DFT results

* NaGeNO in Pmmn: AFQMC atomization energy per atom 4.107 eV per atom
* cubic perovskite MgRbCl₃: AFQMC atomization energy per atom 3.591 eV per atom
* TlPS₂TeSe in P1: AFQMC atomization energy per atom 2.915 eV per atom
* NaLi7O4 in Imm2: AFQMC atomization energy per atom 3.814 eV per atom
* SrHOBr in P6₃mc: AFQMC atomization energy per atom 4.254 eV per atom
* CaO₂ in Cmcm: AFQMC atomization energy per atom 4.526 eV per atom
* Ca2AsH in P-3m1: AFQMC atomization energy per atom 2.891 eV per atom
* Sr₂BaO₃ in Immm: AFQMC atomization energy per atom 5.163 eV per atom
* InAl₃N₄ in P4̄3m: AFQMC atomization energy per atom 5.256 eV per atom
* InCuS₂ in C2/m: AFQMC atomization energy per atom 3.628 eV per atom
* CsHO in Cmc2₁: AFQMC atomization energy per atom 3.407 eV per atom
* MgCaS₂ in P4/mmm: AFQMC atomization energy per atom 4.362 eV per atom
* AlGeO₃ in P3̄1m: AFQMC atomization energy per atom 5.689 eV per atom
* MoS₂ in P6̄m2: AFQMC atomization energy per atom 5.265 eV per atom [experimental value: MoS2 (P63/mmc): cohesive energy = 5.13 eV per atom (heats of formation)]
* LiN₃ in C2/m: AFQMC atomization energy per atom 4.098 eV per atom
* Cs₂H₂SSe in P1: AFQMC atomization energy per atom 2.878 eV per atom
* GaHgTeI in P3m1: AFQMC atomization energy per atom 2.165 eV per atom
* cubic GeTe in Fm-3m: AFQMC atomization energy per atom 3.102 eV per atom [experimental value: GeTe (R3m): cohesive energy = 589 kJ/mol (heats of formation)]
* AlLiSe₂ in P4̄m2: AFQMC atomization energy per atom 3.720 eV per atom
* SrO in P4/nmm: AFQMC atomization energy per atom 4.897 eV per atom [experimental value: SrO (Fm-3m): cohesive energy = 1002 kJ/mol, or 5.193 eV per atom (heats of formation)]
* K₂RbCsS₂ in P4mm: AFQMC atomization energy per atom 2.758 eV per atom
* SnGa₂MgN₄ in I4̄2m: AFQMC atomization energy per atom 4.332 eV per atom
* InPSTe₃ in P1: AFQMC atomization energy per atom 2.842 eV per atom
* LiAuC2 in P-6m2: AFQMC atomization energy per atom 4.876 eV per atom